Simulation summary

At the PW91 level, cubic InP (F-43m, no. 216) (under 6 GPa) shows a directional harmonic mean hole mass ⟨1/m<sub>h</sub>*⟩⁻¹ of 0.164 m_e. Experiment gives InP (F-43m) at ambient pressure a hole mass of 0.64 m_e (density-of-states). At the r²SCAN level, AlBP2 (P3m1) (-1% biaxial strain in the (11-20) plane) shows a directional harmonic mean hole mass ⟨1/m<sub>h</sub>*⟩⁻¹ of 0.416 m_e. At the revPBE level, GaBNP (P3m1, no. 156) (under biaxial strain of -3% in the (0001) plane) shows a directional harmonic mean hole mass ⟨1/m<sub>h</sub>*⟩⁻¹ of 0.398 m_e. At the r²SCAN+D4 level, InAlPAs (Pmm2, no. 25) (under biaxial strain of -0.5% in the (001) plane) shows a directional harmonic mean hole mass ⟨1/m<sub>h</sub>*⟩⁻¹ of 0.231 m_e, an elastic strain energy of 0.420 meV per atom and a mean in-plane stress (negative in compression) of -0.550 GPa. According to r²SCAN+rVV10, HInO<sub>2</sub> (Pmn2<sub>1</sub>, no. 31) has a directional harmonic mean hole mass ⟨1/m<sub>h</sub>*⟩⁻¹ of 1.096 m_e. At the r²SCAN level, cubic AlAs (under 0.5 GPa) shows a directional harmonic mean hole mass ⟨1/m<sub>h</sub>*⟩⁻¹ of 0.268 m_e. At the LDA level, BeCdSSe (P3m1, no. 156) (under biaxial strain of -0.75% in the (0001) plane) shows a directional harmonic mean hole mass ⟨1/m<sub>h</sub>*⟩⁻¹ of 0.312 m_e. At the PBEsol level, CsCl-type RbI (Pm-3m, no. 221) shows a directional harmonic mean hole mass ⟨1/m<sub>h</sub>*⟩⁻¹ of 0.820 m_e, a G<sub>VRH</sub> of 7.80 GPa, an aggregate Young's modulus Y (VRH) of 19.68 GPa, a C11 of 29.99 GPa and a C12 of 5.60 GPa. Measurements on RbI (NaCl structure, Fm-3m) find a shear modulus of 5.03 GPa (polycrystal, 298 K, Voigt-Reuss-Hill average of single-crystal constants, from single-crystal elastic constants) and a Young's modulus of 13.04 GPa (polycrystal, 298 K, Voigt-Reuss-Hill average of single-crystal constants, from single-crystal elastic constants). At the r²SCAN level, delafossite CuScO2 (R-3m) (remark: doubtful) shows a directional harmonic mean hole mass ⟨1/m<sub>h</sub>*⟩⁻¹ of 0.946 m_e. At the GFN1-xTB (tight binding) level, zinc-blende BP (F-43m) (+1.6% uniaxial strain along [001]) shows a directional harmonic mean hole mass ⟨1/m<sub>h</sub>*⟩⁻¹ of 0.235 m_e, an elastic strain energy of 2.490 meV per atom and a σ<sub>uniaxial</sub> (tensile > 0) of 4.194 GPa. According to LDA, hexagonal La2O2S (P-3m1) (+3% biaxial strain in the (0001) plane) has a directional harmonic mean hole mass ⟨1/m<sub>h</sub>*⟩⁻¹ of 1.699 m_e. At the TASK level, hexagonal Li3P (P63/mmc) shows a directional harmonic mean hole mass ⟨1/m<sub>h</sub>*⟩⁻¹ of 0.755 m_e.